DFT results

| Compound | Case | Theory | Remark | Segregation energy from the same sort of site in bulk Al3Sc (negative if bound) at the most stable site [eV] |
|---|---|---|---|---|
| cobalt substituting for Sc at the Σ11 (113)[1-10] symmetric tilt grain boundary in L1₂ Al3Sc | number of solute atoms per unit GB area = 0.9 nm⁻² | RPBE | not checked against measurements | -0.87 |